First-principles data

Within HSE06, ZnGeAs2 (R3m) (remark: doubtful: it includes the strain energy of another functional's geometry) is found to have a formation energy of -0.16 eV per atom. In experiments on ZnGeAs2 (I-42d), the formation enthalpy is -73.2 kJ/mol.
Within GFN1-xTB (tight binding), orthorhombic ZnGa2O4 (zinc gallium oxide) (Imma) is found to have a volume of 11.3 Å³ per atom.
Within GGA-PBEsol, Cu5Ag (P-6m2) is found to have a Drude plasma energy (mean over directions) of 8.456 eV, a Drude plasma energy (in the basal plane) of 8.527 eV, a Drude plasma energy (along c) of 8.312 eV, a resistivity times mean free path, ρλ (mean over directions) of 7.211 10⁻¹⁶ Ω m², a resistivity times mean free path, ρλ (in the basal plane) of 6.878 10⁻¹⁶ Ω m² and a resistivity times mean free path, ρλ (along c) of 7.984 10⁻¹⁶ Ω m².
hexagonal CsLiS (P-6m2) was studied in PET-OMAD-S (machine-learned potential), where its formation energy equals -1.17 eV per atom.